DFT results

4Ha-niobium diselenide, Br atom occupying a Se lattice site (Br_Se) (site 1 of 4), substituted fraction x = 1/24 / LDA / DOS within ~0.4 eV of EF: 0.732 states/eV per atom
C11b Cr2Al (space group I4/mmm, No. 139), Nb atom occupying an Al lattice site (Nb_Al), substituted fraction x = 1/9 / optB88-vdW / DOS within ~0.4 eV of EF: 0.773 states/eV per atom
TaSn3S2Se6 (space group P3m1, No. 156), neutral S monovacancy (V_S) (next to 3 Ta), cell size N_atoms = 36 / HISS / DOS within ~0.4 eV of EF: 0.141 states/eV per atom
AuNbS3 (space group Cmcm, No. 63), neutral Au monovacancy (V_Au), cell size N_atoms = 30 / HSE06 / DOS within ~0.4 eV of EF: 0.158 states/eV per atom